{"formula": "Au2InAsSe4", "sg": "P1", "xc": "PET-OMat-S+D3(BJ) (machine-learned potential)", "remark": "without LO-TO splitting", "highest-frequency Γ mode without LO–TO splitting [cm^-1]": 233}
{"formula": "Hf3ScO2S2", "sg": "P3m1", "case": "constrained to the ScHf3C2S2 lattice", "xc": "DFT-LDA", "DOS within ~0.2 eV of E_F [states/eV per atom]": 0.756}
{"formula": "AlGa2InSb4", "sg": "Pmm2", "xc": "DD-RSH-CAM", "calculated smallest valence-to-conduction band gap at the same k-point [eV]": 0.803}
{"formula": "Ga2InP2Sb", "sg": "Imm2", "xc": "MS2", "remark": "doubtful", "directionally averaged hole effective mass (harmonic mean) [m_e]": 0.130}
{"formula": "RhInNa2Cl6", "sg": "R3", "xc": "PBEsol+SOC", "maximum spin magnetic moment on a single atom [μB]": 1.604, "maximum on-site orbital magnetic moment (absolute value) [μB]": 0.280}
{"formula": "VHfTaC3", "sg": "Imm2", "xc": "r2SCAN meta-GGA", "calculated bandgap energy [eV]": 0.00}
{"formula": "RbKCaH4", "sg": "I4mm", "case": "+3.6% shear strain between [001] and [100]", "xc": "HSE06 hybrid DFT", "calculated bandgap energy [eV]": 4.41}
{"formula": "Al2In2NP3", "sg": "Amm2", "case": "(001)-plane biaxial strain: -3%", "xc": "GFN1-xTB (tight binding)", "remark": "without LO-TO splitting", "highest-frequency Γ mode without LO–TO splitting [cm^-1]": 413}
{"formula": "CdY2Ag", "sg": "P4/mmm", "xc": "optB86b-vdW", "average volume per atom [Å^3/atom]": 24.4}
{"formula": "zinc-blende MgSe", "sg": "F-43m", "case": "strained +2.4% in shear between [001] and [110]", "xc": "DFT (PBEsol)", "strain energy per atom [meV per atom]": 1.044, "shear stress component [GPa]": 0.535}
{"formula": "BaZn2Ni", "sg": "R3m", "xc": "DFT (PBEsol)", "lowest Γ-point phonon frequency excluding acoustic modes (imaginary reported as negative) [cm^-1]": 45.58}
{"formula": "chalcopyrite MgSiAs2", "xc": "r2SCAN meta-GGA", "average volume per atom [Å^3/atom]": 23.4}
{"formula": "8H-SiC", "case": "(0001)-plane biaxial strain: -0.5%", "xc": "HSE06 hybrid DFT", "calculated bandgap energy [eV]": 2.66, "observed": "unstrained SiC (8H, P63mc): band gap = 2.86 eV (indirect, exciton gap)"}
{"formula": "Al3GaInN5", "sg": "Imm2", "xc": "DFT (PBEsol)", "average electron effective mass [m_e]": 0.37}
{"formula": "Nb5Ti", "sg": "C2/m", "xc": "HSE06 hybrid DFT", "remark": "without LO-TO splitting", "highest-frequency Γ mode without LO–TO splitting [cm^-1]": 208}
{"formula": "MnCrCaP2", "sg": "I-4m2", "xc": "vdW-DF2", "calculated bandgap energy [eV]": 0.00}